compound, symmetry, system, method, lattice constant a [Å], lattice constant c [Å], density [g/cm³], mean distance to the nearest neighbour [Å], shortest distance from Zn to its first shell of neighbours [Å], longest distance from Zn to its first shell of neighbours [Å]
ordered Zn0.5Cd0.5SnO3, #146, under uniaxial strain of +1.2% in the [0001] direction, DFT-PBE, 5.459, 14.86, 6.640, 2.085, 2.070, 2.070